Computed values

1. the gas-phase dissociation ReO2F3⁺ → ReO2F2⁺ + F: ωB97M-V//ωB97X-D3(BJ) (remark: not checked against measurements) D(0 K) 0.64 eV
2. formation of the Cl⁺ fragment ion from gaseous TaClBr3⁺ by neutral loss of TaBr3: ωB97M-V//ωB97X-D3(BJ) (remark: not checked against measurements; a ground state's spin is unsure) D(0 K) 10.34 eV
3. gas-phase fragmentation of the CuHF⁻ anion to H⁻ and neutral CuF: ωB97M-V//ωB97X-D3(BJ) (remark: not checked against measurements) D(0 K) 4.09 eV
4. the gas-phase dissociation InMe2I⁺ → InMe2 + I⁺: ωB97M-V//ωB97X-D3(BJ) (remark: not checked against measurements) D(0 K) 5.01 eV
5. the gas-phase dissociation (SiMeCl2)2⁺ → CH3SiCl2SiCl2CH2⁺ (rearranged) + H, parent molecule: 1,1,2,2-tetrachloro-1,2-dimethyldisilane: ωB97M-V//ωB97X-D3(BJ) (remark: not checked against measurements) D(0 K) 0.91 eV
6. gas-phase dissociation TiCl(NMe2)⁻ → Ti(NMe2) + Cl⁻: ωB97M-V//ωB97X-D3(BJ) (remark: not checked against measurements; a ground state's spin is unsure) D(0 K) 2.34 eV
7. gas-phase dissociation Mg(NEt2)(OH)⁺ → Mg(OH)⁺ + NEt2: ωB97M-V//ωB97X-D3(BJ) (remark: not checked against measurements) D(0 K) 3.19 eV
8. gas-phase dissociation Zr(CH2tBu)Cl3⁻ → Zr(CH2tBu)Cl2 + Cl⁻: ωB97M-V//ωB97X-D3(BJ) (remark: not checked against measurements) D(0 K) 2.82 eV
9. the gas-phase dissociation ReOCl3⁻ → ReCl3⁻ + O: ωB97M-V//ωB97X-D3(BJ) (remark: not checked against measurements; a ground state's spin is unsure) D(0 K) 6.43 eV
10. the gas-phase dissociation MoF5(NH2)⁻ → MoF4(NH2) + F⁻: ωB97M-V//ωB97X-D3(BJ) (remark: not checked against measurements) D(0 K) 3.43 eV
11. anion dissociation (SnFCl⁻ → SnF⁻ + Cl, gas phase): ωB97M-V//ωB97X-D3(BJ) (remark: not checked against measurements) D(0 K) 4.33 eV
12. the gas-phase dissociation Sn(NEtMe)3⁻ → Sn(NEtMe)2⁻ + NEtMe: ωB97M-V//ωB97X-D3(BJ) (remark: not checked against measurements) D(0 K) 2.63 eV
13. dissociation of gas-phase GaCl(NH2)2⁺ into Ga(NH2)2⁺ and Cl: ωB97M-V//ωB97X-D3(BJ) (remark: not checked against measurements) D(0 K) 1.83 eV
14. dissociation of gas-phase CoCl2⁺ into CoCl⁺ and Cl: ωB97M-V//ωB97X-D3(BJ) (remark: not checked against measurements) D(0 K) 2.08 eV
15. gas-phase fragmentation of the SnH2⁻ anion to H⁻ and neutral SnH: ωB97M-V//ωB97X-D3(BJ) (remark: not checked against measurements) D(0 K) 2.96 eV
16. the gas-phase dissociation Pt(CO)2(NCMe)⁺ → Pt(CO)2 + MeCN⁺, NCMe: acetonitrile: ωB97M-V//ωB97X-D3(BJ) (remark: not checked against measurements) D(0 K) 5.13 eV
17. the gas-phase dissociation AsHPh⁻ → AsPh⁻ + H: ωB97M-V//ωB97X-D3(BJ) (remark: not checked against measurements) D(0 K) 3.09 eV
18. gas-phase formation of Br⁻ and NF from the loosely held adduct NFBr⁻: ωB97M-V//ωB97X-D3(BJ) (remark: not checked against measurements) D(0 K) 0.11 eV
19. the gas-phase dissociation HfCl2(NH2)⁻ → HfCl2 + NH2⁻: ωB97M-V//ωB97X-D3(BJ) (remark: not checked against measurements) D(0 K) 4.69 eV
20. gas-phase dissociation TiCl3(OSiMe3)⁻ → TiCl3⁻ + OSiMe3: ωB97M-V//ωB97X-D3(BJ) (remark: not checked against measurements) D(0 K) 4.98 eV
21. gas-phase dissociation Nb(vinyl)F4⁺ → NbF4⁺ + C2H3: ωB97M-V//ωB97X-D3(BJ) (remark: not checked against measurements) D(0 K) 1.18 eV
22. formation of the O⁺ fragment ion from gaseous ZrOCl2⁺ by neutral loss of ZrCl2: ωB97M-V//ωB97X-D3(BJ) (remark: not checked against measurements) D(0 K) 10.72 eV
23. gas-phase dissociation ZnHMe⁺ → ZnMe⁺ + H: ωB97M-V//ωB97X-D3(BJ) (remark: not checked against measurements) D(0 K) 1.16 eV
24. dissociation of gas-phase AuCl(PF3)⁺ into Au(PF3)⁺ and Cl: ωB97M-V//ωB97X-D3(BJ) (remark: not checked against measurements) D(0 K) 1.44 eV
25. the gas-phase dissociation CoF⁻ → Co⁻ + F: ωB97M-V//ωB97X-D3(BJ) (remark: not checked against measurements) D(0 K) 5.28 eV
26. the gas-phase dissociation TaHCl3⁺ → TaHCl2 + Cl⁺: ωB97M-V//ωB97X-D3(BJ) (remark: not checked against measurements) D(0 K) 10.14 eV
27. gas-phase dissociation GaMe2(tBu)⁺ → GaMe2 + tBu⁺: ωB97M-V//ωB97X-D3(BJ) (remark: not checked against measurements) D(0 K) 1.84 eV
28. dissociation of gas-phase ClOF⁺ into ClO⁺ and F: ωB97M-V//ωB97X-D3(BJ) (remark: not checked against measurements) D(0 K) 1.70 eV
29. the gas-phase dissociation InH2(OH2)⁻ (in loosely held pieces) → InH(OH2)⁻ (as loosely held pieces) + H: ωB97M-V//ωB97X-D3(BJ) (remark: not checked against measurements) D(0 K) 2.65 eV
30. the gas-phase dissociation GeClBr⁻ → GeBr⁻ + Cl: ωB97M-V//ωB97X-D3(BJ) (remark: not checked against measurements) D(0 K) 4.23 eV
31. anion dissociation (SiHF2Cl⁻ → SiHFCl⁻ + F, gas phase): ωB97M-V//ωB97X-D3(BJ) (remark: not checked against measurements; the ion is at best metastable) D(0 K) 4.49 eV
32. dissociation of YF⁺ into Y and F⁺ in the gas phase: ωB97M-V//ωB97X-D3(BJ) (remark: not checked against measurements; an atom's spin-orbit lowering may be too small) D(0 K) 17.63 eV